Computed values

MgAgAs-type AuLuSn | r2SCAN | ρ_calc 11.28 g/cm³ | energy relative to competing phases -163 meV per atom | E_coh 4.52 eV/atom | density of states at the Fermi level 0.03 per eV per atom